DFT results

Task: estimate the r²SCAN result for MgSnGe2N4 [Cm] (external pressure of 20 GPa).
Answer: cell volume per atom 11.7 A^3/atom

Task: estimate the GGA-PBEsol result for PbAl2ZrO6 [P4/mmm] (at 16 GPa).
Answer: cell volume per atom 9.5 A^3/atom

Q: What does r²SCAN give for HgPb2 [I4/mcm]?
A: The cell volume per atom is 29.2 A^3/atom.

Task: estimate the CHGNet 0.3.0 (machine-learned potential) result for Gd2SiMoO8 [I-4] (biaxial ε_∥ = -1.5%, (001) plane).
Answer: cell volume per atom 12.2 A^3/atom